Simulation summary

According to r2SCAN meta-GGA, Al5CuGd3 (P-62m) has a theoretical density of 5.97 g/cm³, a ΔE vs. competing phases of 42 meV atom⁻¹, a cohesive energy E_c of 4.25 eV atom⁻¹ and a DOS at the Fermi level of 0.43 per eV per atom.
At the DFT (PBEsol) level, VK2H7 (P3m1) shows a theoretical density of 1.57 g/cm³.
According to r²SCAN+rVV10, Li3YBi2 (P-3m1) has a theoretical density of 6.53 g/cm³, a ΔE vs. competing phases of -18 meV atom⁻¹ and a cohesive energy E_c of 3.19 eV atom⁻¹.
According to DFT (PBE), ThCoSb (F-43m) has a theoretical density of 9.88 g/cm³, a ΔE vs. competing phases of -51 meV atom⁻¹ and a cohesive energy E_c of 5.36 eV atom⁻¹.